The (10-11) facet of Pd-Ag compound Pd7Ag6 [R-3m] (8.8 Å thick film) was studied in DFT-r2SCAN, where its work function equals 4.52 eV.